{"compound": "Al7N2P5", "space_group": "R3m, rhombohedral", "method": "r2SCAN", "volume [Å³ per atom]": 17.5}